Simulation summary

Q: What does r²SCAN+U give for LiBa<sub>4</sub>MnWTeO<sub>12</sub> (R3m)?
A: The total magnetic moment per atom is 0.00 μ_B/atom.